compound & case & functional & remark & oxygen-17 quadrupolar coupling C_Q [MHz] \\
\hline
amorphous InGaZnO4 (cooled at 270 K/ps) & O atom (bonded to 2 In and 2 Zn; 2.79 Å from the defect) at an O vacancy (charge 0; the missing O was bonded to 1 In, 1 Ga and 2 Zn; nearest metals Ga at 1.5 Å, In at 1.9 Å, Zn at 2.2 Å, Zn at 2.5 Å and In at 3.5 Å) & HSE06 on r2SCAN geometries & such values missed their lab check; a learned potential made the glass & 2.34 \\